Computed values

α-cristobalite SiO2(101) surface with 4.9 single silanol groups per nm², Si atom (in C8H23OSb2Si2; bonded to 3 C and Sb; one of 2 alike) of the adsorbed product of the step O-Sb(OEt)2* + Sb(SiMe3)3 → O-Sb(OEt)(Sb(SiMe3)2)* + SiMe3(OEt) (earlier: Sb(OEt)3 binds at O-H and loses OEt as EtOH), coverage 0.61 per nm²
functional: r²SCAN ΔSCF on r²SCAN+rVV10 geometries
remark: not checked against measurements; the product may have lower forms; less sure, as electrons probably drifted into a level that the hole pulls down
core-level Si 2p3/2 binding-energy shift (relative to Si bonded to 3 C and Sb in gaseous Sb(SiMe3)3): 0.36 eV
final-state (screening) part of the Si 2p3/2 shift (relative to Si bonded to 3 C and Sb in gaseous Sb(SiMe3)3): -0.52 eV

clean monoclinic HfO2(-111) surface, Si atom (in C3H9Si; bonded to 3 C, and to O of the surface) of reacted SiMe3F (split into C3H9Si (on O) and F (on Hf)), coverage 0.76 per nm²
functional: PBEsol ΔSCF on r²SCAN+rVV10 geometries
remark: not checked against measurements; other products may be lower
core-level Si 2p3/2 binding-energy shift (relative to Si bonded to F and 3 C in gaseous SiMe3F): -0.98 eV